Calculated properties

compound; system; functional; remark; stable charge with the Fermi level at the VBM of amorphous InGaZn4O7 [e]; stable charge with the Fermi level at the CBM of amorphous InGaZn4O7 [e]
interstitial F atom in the vicinity of the a-HfO2/a-InGaZn4O7 interface; site in a-HfO2 at 4.6 Å from interface no. 1, coordinated by 2 Hf in the +1 state and by 3 Hf in the -1 state; HSE06; "one site in one model; shallow levels aren't counted; includes a wider rearrangement of the stack; its depth differs with its charge"; 1; -1
interstitial Ga near the interface of amorphous Al2O3 on amorphous InGaZn4O7; 1.0 Å into the amorphous InGaZn4O7 from interface 1, bonded to 5 O at charge +3, bonded to 3 O + 1 Zn at charge +1; TASK; "one site in one model; shallow levels aren't counted; includes a wider rearrangement of the stack; the defect moves or rebonds away from this site"; 3; 1